First-principles data

Sn2Si7C in #160, neutral Sn-site vacancy (next to 3 C and 1 Si), 40-atom supercell by mBEEF -> density of electronic states g(E) within roughly 0.4 eV on either side of the Fermi level 0.162 states/eV per atom
LaZnSi in #194, neutral La-site vacancy, 24-atom supercell by DFT-HSE06 -> density of electronic states g(E) within roughly 0.4 eV on either side of the Fermi level 0.436 states/eV per atom
La2Y2O in #123, neutral O-site vacancy, 30-atom supercell by DFT-PBEsol -> density of electronic states g(E) within roughly 0.4 eV on either side of the Fermi level 1.063 states/eV per atom
BaCaZn2Ga2 in P-3m1, Cd substituting for Ga, 1 in 8 by BEEF-vdW -> density of electronic states g(E) within roughly 0.4 eV on either side of the Fermi level 0.557 states/eV per atom
Mg2Pd5Ag4Au in Cm by vdW-DF-C09 -> density of electronic states g(E) within roughly 0.4 eV on either side of the Fermi level 0.340 states/eV per atom
Ti4SnSiN2 in #187 by DFT-PBEsol -> density of electronic states g(E) within roughly 0.4 eV on either side of the Fermi level 0.562 states/eV per atom
VCr4Al in F-43m, neutral V vacancy, 24-atom cell by r²SCAN+rVV10 -> density of electronic states g(E) within roughly 0.4 eV on either side of the Fermi level 0.777 states/eV per atom
Ta3MoRu10Co2 in #139 by BEEF-vdW -> density of electronic states g(E) within roughly 0.4 eV on either side of the Fermi level 1.091 states/eV per atom